Calculated properties

rev-vdW-DF2 run on SiCl4 adsorbate on the Si termination of hexagonal MoSi2(10-11) finished: length of the longest Cl-Si bond within the adsorbed species = 2.04 Å
rev-vdW-DF2 run on SiCl4 adsorbed on the Si-terminated Mo3Si(110) surface finished: length of the longest Cl-Si bond within the adsorbed species = 2.05 Å
rev-vdW-DF2 run on SiCl4 on the silicon-terminated PtSi(011) surface, Miller index referred to axes b < a < c finished: length of the longest Cl-Si bond within the adsorbed species = 2.04 Å
rev-vdW-DF2 run on SiHCl3 adsorbed on Si-terminated tetragonal WSi2(112) finished: length of the longest Cl-Si bond within the adsorbed species = 2.05 Å, d(Si–H) in the adsorbate = 1.48 Å